r2SCAN gives interstitial H in a stack of monoclinic HfO2(001) sandwiched between TaN(001) electrodes (at interface 1, 1.8 Å away from the last atomic plane of the electrode, 7.5×10¹³ cm⁻²) (remark: one site in one model) a number of electrons transferred from the defect to the electrode (Bader) of -0.15, a d_min of the H atom (bond to Ta) of 1.91 Å and a Bader charge on H of -0.63 e.